Computed values

According to DFT (PBEsol), gamma-Mg₂SiO₄ (-2.4% [110] uniaxial strain) (remark: doubtful) has a hole mass (harmonic mean over directions) of 1.922 m_e.

At the SevenNet-0 (machine-learned potential) level, AgAl (R3̄m) shows a volume of 17 Å³/atom.